Computed values

Sn2Se3 [R-3c], (0001) surface, 13.0 Å film by HSE06 → calculated band gap 0.66 eV
wurtzite manganese(II) selenide by r2SCAN (remark: not the ground state) → largest spin moment on one atom 4.492 μB
ordered Ta0.5Nb0.5Zn3 [No. 25] by SevenNet-l3i5 (machine-learned potential) → volume 15.9 Å³ per atom
Al6Pt4Ca [No. 187] by BEEF-vdW → density of states within about 0.4 eV of the Fermi level 0.360 states/eV per atom